DFT results

LDA on r2SCAN+rVV10 geometries run on F in place of O at the 180° domain wall on (100) in tetragonal PbTiO3, with a and b clamped to SrTiO3, charge +1, defect at (0.5, 0.5, 0) of the non-polar parent's cell, one defect per 65 Å² of wall (remark: not checked against measurements; uncorrected for its images' field, which can attract the wall) finished: domain-wall binding energy of the defect (positive = bound) = 0.156 eV, abs(ΔE) between the two domains = 0.000 eV
LDA on r2SCAN+rVV10 geometries run on O-site F at the (11-20) 180° domain boundary in R3c LiNbO3, Y wall, defect charge +1 e, site (0.875, 0.25, 0.625) of the paraelectric rhombohedral parent cell, A_wall = 82 Å² per defect (remark: not checked against measurements; uncorrected for its images' field, which can attract the wall) finished: domain-wall binding energy of the defect (positive = bound) = 0.053 eV, abs(ΔE) between the two domains = 0.002 eV